Computed values

Crystal, Theory, Remark, Result
"I41/amd HfSiO4(110) on P42/mnm MgH2(100), fit 2", r2SCAN+rVV10, -, work of separation 2.12 J/m²; shortest distance across 1.92 Å; interface dipole 0.937 eV
"P42/mnm GeO2(100)/C2/m Sc2Si2O7(010) interface, lattice match 2", r2SCAN+rVV10, -, work of separation 0.452 J/m²; shortest distance across 2.30 Å; interface dipole -0.121 eV
P63/mmc Mg(0001) on Pmn21 Cu2ZnSiS4(010), r2SCAN+rVV10, this method failed a lab check: work of separation, work of separation 0.556 J/m²
Pm-3m NiAl(110)/Fm-3m RbCl(110) interface, r2SCAN+rVV10, this method failed a lab check: work of separation, work of separation 0.322 J/m²
P63/mcm Sc5Si3(0001) on Fm-3m Ca(111), r2SCAN+rVV10, -, work of separation 1.68 J/m²; shortest distance across 2.97 Å; contact potential 1.09 eV
P21/c SrNb2O6(010)/I-42d CuAlSe2(110) interface, r2SCAN+rVV10, -, work of separation 0.715 J/m²; shortest distance across 1.78 Å; interface dipole -1.12 eV
Pm-3m HfRu(100)/P6/mmm BaAg5(10-10) interface, r2SCAN+rVV10, -, work of separation 2.78 J/m²; shortest distance across 2.70 Å; contact potential 0.377 eV
"P21/m Ir4Si5(100)/Fm-3m Cu(110) interface, lattice match 2", r2SCAN+rVV10, -, work of separation 2.89 J/m²; shortest distance across 2.35 Å; contact potential 0.219 eV
Fm-3m Rb2TeCl6(100)/P42/mnm SnO2(110) interface, r2SCAN+rVV10, -, work of separation 0.498 J/m²; shortest distance across 2.45 Å; interface dipole -2.85 eV
P-62m Pt2Ge(10-10)/Fm-3m TaN(100) interface, r2SCAN+rVV10, -, work of separation 2.74 J/m²; shortest distance across 2.46 Å; contact potential 1.95 eV
Ir(001) on Ga2O3(010) (β-gallia structure), r2SCAN+rVV10, this method failed a lab check: a work of adhesion's change between two substrates, work of separation 2.48 J/m²; work of adhesion (at most twice the metal's surface energy) 2.48 J/m²; contact angle 108 degrees
"Fm-3m Co2FeAl(111)/Im-3m W(111) interface, lattice match 2", r2SCAN+rVV10, -, work of separation 5.29 J/m²; shortest distance across 2.38 Å; contact potential -0.310 eV
Fm-3m HfC(100)/Pca21 HfO2(100) interface, r2SCAN+rVV10, this method failed a lab check: work of separation, work of separation 2.07 J/m²
Fd-3m TiW(111) [bcc (111)]/Fd-3m Pd13Te3(111) interface, r2SCAN+rVV10, -, work of separation 5.67 J/m²; shortest distance across 2.58 Å; contact potential -1.32 eV
Pm-3m NbRh3(100)/Fm-3m Cu(100) interface, r2SCAN+rVV10, -, work of separation 3.79 J/m²; shortest distance across 2.43 Å; contact potential 0.139 eV
C2/m TaAs2(100)/P21/c Ba2Bi2O5(10-1) interface, r2SCAN+rVV10, this method failed a lab check: work of separation, work of separation 1.21 J/m²
"Fm-3m ZrN(100)/Fm-3m TiN(100) interface, lattice match 2", r2SCAN+rVV10, -, work of separation 1.25 J/m²; shortest distance across 2.41 Å; contact potential -0.728 eV
P-3m1 La2O3(01-11) on R-3m GeSb2Te4(0001), r2SCAN+rVV10, -, work of separation 0.368 J/m²; shortest distance across 3.10 Å; interface dipole -0.286 eV
"P4mm BaTiO3(100) on P-43m Cu3TaTe4(110), fit 2", r2SCAN+rVV10, -, work of separation 0.555 J/m²; shortest distance across 1.92 Å; interface dipole -0.339 eV
F-43m InP(110) on Pnnm RuAs2(010), r2SCAN+rVV10, -, work of separation 0.922 J/m²; shortest distance across 2.33 Å; interface dipole -0.455 eV
P63/mmc YCuO2(10-10)/R-3m NaErS2(0001) interface, r2SCAN+rVV10, -, work of separation 0.376 J/m²; shortest distance across 2.23 Å; interface dipole 0.598 eV
R-3m YOF(0001)/Fm-3m CaF2(111) interface, r2SCAN+rVV10, -, work of separation 1.30 J/m²; shortest distance across 2.29 Å; interface dipole 0.634 eV
R-3m Y2C(10-14)/Fm-3m CaO(100) interface, r2SCAN+rVV10, this method failed a lab check: work of separation, work of separation 0.814 J/m²
I-42d CuBSe2(103)/P63/mmc MoS2(0001) interface, r2SCAN+rVV10, -, work of separation 0.296 J/m²; shortest distance across 2.30 Å; interface dipole 0.298 eV
Fd-3m NdPt2(111)/P63/mmc Er(0001) interface, r2SCAN+rVV10, -, work of separation 3.21 J/m²; shortest distance across 2.67 Å; contact potential 0.643 eV
Pm-3n V3Sb(111) on P-3m1 ZrTe2(0001), r2SCAN+rVV10, -, work of separation 1.97 J/m²; shortest distance across 2.64 Å; contact potential -1.09 eV
R-3 ScCl3(0001) on P63/mmc MoTe2(0001), r2SCAN+rVV10, -, work of separation 0.262 J/m²; shortest distance across 3.91 Å; interface dipole -0.0549 eV
Fm-3m Al(111)/Pm-3m YAg(111) interface, r2SCAN+rVV10, -, work of separation 2.14 J/m²; shortest distance across 2.56 Å; contact potential 0.752 eV
Pbam Y4C5(100)/Fd-3m LaRu2(100) interface, r2SCAN+rVV10, -, work of separation 2.52 J/m²; shortest distance across 1.89 Å; contact potential -0.310 eV
Pmn21 Cu3PSe4(010)/P-3m1 BaMg2P2(0001) interface, r2SCAN+rVV10, -, work of separation 0.776 J/m²; shortest distance across 2.13 Å; interface dipole 0.809 eV
R-3m MgAl2Se4(0001)/P42/mnm TiO2(110) interface, r2SCAN+rVV10, -, work of separation 0.260 J/m²; shortest distance across 3.07 Å; interface dipole -0.363 eV
P4/mmm FePt(001)/I4/mmm Pt2Si(112) interface, r2SCAN+rVV10, -, work of separation 3.96 J/m²; shortest distance across 2.27 Å; contact potential -0.797 eV